DFT results

## antiperovskite Y3TlC (Pm-3m)
r²SCAN results
mean Bader atomic volume of yttrium: 17.2 Å³
mean Bader atomic volume of thallium: 47.1 Å³
mean Bader atomic volume of carbon: 19.8 Å³

## orthorhombic Sr3SiAs4 (Pnma)
r2SCAN+rVV10 results
mean Bader atomic volume of strontium: 20.3 Å³
mean Bader atomic volume of silicon: 13.8 Å³
mean Bader atomic volume of arsenic: 34.5 Å³